r2SCAN meta-GGA run on orthorhombic intermetallic Mg2Pd3Cu3 (Pmmm), Ag_Cu center (next to 4 Cu, 4 Mg and 4 Pd), 1 in 12 finished: ΔE_sub = -0.06 eV
rVV10 run on trigonal yttrium indium selenide (YInSe3) (P3m1), Te_Se center (next to 1 In), 1 in 27 finished: ΔE_sub = 0.79 eV
DFT (PBEsol) run on hexagonal vanadium molybdenum boride (V2MoB6) (P6/mmm), Mn_V center, 1 in 6 finished: ΔE_sub = 1.60 eV
SOGGA run on hexagonal hafnium niobium nitride (HfNbN2) (P-6m2), B_N center (next to 3 Hf and 3 Nb), 1 in 24 finished: ΔE_sub = 2.40 eV
DFT-LDA run on tetragonal intermetallic MgLa3Al2 (P4/mmm), Ga_Al center, 1 in 8 (remark: doubtful: it includes the strain energy of another functional's geometry) finished: ΔE_sub = -0.40 eV
SevenNet-0+D3(BJ) (machine-learned potential) run on orthorhombic ZnP2O4H4 (Pmma), F_O center (2-fold site), 1 in 16 finished: ΔE_sub = -0.37 eV
MACE-MPA-0 (machine-learned potential) run on tetragonal intermetallic V2CoPd (P4/mmm), Cd_Pd center, 1 in 8 finished: ΔE_sub = 1.16 eV
DFT (PBEsol) run on cubic Laves phase NbCo2, Li_Nb center, 1 in 8 finished: ΔE_sub = 1.07 eV